Computed values

r2SCAN gives a neutral B interstitial defect (B(i)) in Ti3VC2N2 (space group Cm) (32-atom cell) a density of states within about 0.4 eV of the Fermi level of 0.366 states/eV per atom. AM05 predicts that Ag2AuSn (space group Cmcm) has a density of states within about 0.4 eV of the Fermi level of 0.324 states/eV per atom. HSE06+D3 gives a two-dimensional (2D) nanosheet of GaAlSeS (space group P-3m1) (1 layer) a calculated band gap of 2.89 eV. In the lab, undoped Cu2ZnGeS4 (stannite, I-42m) shows a band gap of 2.25 eV (300 K, direct). HSE06 predicts that Sn substituting for S (Sn(S)) in stannite-type Cu2ZnGeS4 (12.5% Sn) (remark: doubtful: the cell isn't fully relaxed) has a calculated widest gap near the Fermi level of 0.291 eV and a calculated gap between filled and empty levels of 0.291 eV.